HSE06 predicts that AgAl3Bi2Se2 (space group P-4m2) has a conduction-band effective mass of 0.05 m_e. r2SCAN gives CuLi8 (space group I4/mmm) (remark: doubtful) a V/N of 17.7 Å^3/atom.